Calculated properties

Crystal, Case, Theory, Remark, "Upper-bound log10 k(p→∞) at 200 °C, with k in s⁻¹", "Upper-bound log10 k(p→∞) at 300 °C, with k in s⁻¹", "Upper-bound log10 k(p→∞) at 400 °C, with k in s⁻¹"
the gas-phase reaction Hf(CF3)(OMe)3 → Hf(OMe)3 + CF3, -, a collision-limit estimate on PBE0-D3(BJ), not checked against measurements, -13.7, -7.7, -3.4
gas-phase reaction Hf(SiH3)4 → Hf(SiH3)3 + SiH3, -, a collision-limit estimate on ωB97M(2)//PBE0-D3(BJ), not checked against measurements, -9.7, -4.9, -1.5
gas-phase reaction GeMe3(OSiMe3) → GeMe3 + OSiMe3, -, a collision-limit estimate on ωB97M-V//PBE0-D3(BJ), not checked against measurements, -31.6, -22.6, -16.4
gas-phase reaction SnMe3(SH) → SnMe3 + SH, -, a collision-limit estimate on PBE0-D3(BJ), not checked against measurements, -18.3, -12.1, -7.7
gas-phase reaction GeH3Br → GeH2Br + H, -, a collision-limit estimate on PBE0-D3(BJ), not checked against measurements, -19.2, -12.9, -8.4
gas-phase reaction Ta(CH2SiMe3)Cl4 → TaCl4 + CH2SiMe3, -, a collision-limit estimate on ωB97M(2)//PBE0-D3(BJ), not checked against measurements, -7.4, -2.4, 1.0
gas-phase reaction NiMe2(cod) → NiMe(cod) + Me, "cod: 1,5-cyclooctadiene", a collision-limit estimate on CCSD(T)//PBE0-D3(BJ), not checked against measurements; a large T1 diagnostic, -3.9, 0.2, 3.0
gas-phase reaction [Sr(NH2)2]2 → 2 Sr(NH2)2, -, a collision-limit estimate on ωB97M(2)//PBE0-D3(BJ), not checked against measurements, -13.5, -7.9, -4.0
gas-phase reaction [CaCl2]2 → 2 CaCl2, -, a collision-limit estimate on PBE0-D3(BJ), not checked against measurements, -6.3, -2.2, 0.7
gas-phase reaction SiCl2 → SiCl + Cl, -, a collision-limit estimate on CCSD(T)//PBE0-D3(BJ), not checked against measurements, -30.8, -22.6, -16.8
the gas-phase reaction MoCl5(NH2) → MoCl5 + NH2, -, a collision-limit estimate on CCSD(T)//PBE0-D3(BJ), not checked against measurements, 1.2, 4.1, 6.2
gas-phase reaction IrCl → Ir + Cl, -, a collision-limit estimate on PBE0-D3(BJ), not checked against measurements; spin-orbit coupling is treated only roughly, -22.3, -15.8, -11.2
gas-phase reaction ZrBr(OMe)3 → Zr(OMe)3 + Br, -, a collision-limit estimate on CCSD(T)//PBE0-D3(BJ), not checked against measurements, -30.4, -22.0, -16.1
gas-phase reaction Ti(OMe)4(NH3) → Ti(OMe)4 + NH3, -, a collision-limit estimate on CCSD(T)//PBE0-D3(BJ), not checked against measurements, 11.5, 12.4, 13.0
gas-phase reaction LiCl → Li + Cl, -, a collision-limit estimate on ωB97M-V//PBE0-D3(BJ), not checked against measurements, -37.0, -27.9, -21.6
the gas-phase reaction BiH2(NEtMe) → BiH2 + NEtMe, -, a collision-limit estimate on CCSD(T)//PBE0-D3(BJ), not checked against measurements, 0.1, 3.3, 5.5